Computed values

rSCAN run on Ca2Mg2CdO5 in Immm (remark: doubtful: it includes the strain energy of another functional's geometry) finished: energy of mixing from Mg4CdO5 and Ca4CdO5 in the Immm structure = 46.05 meV/atom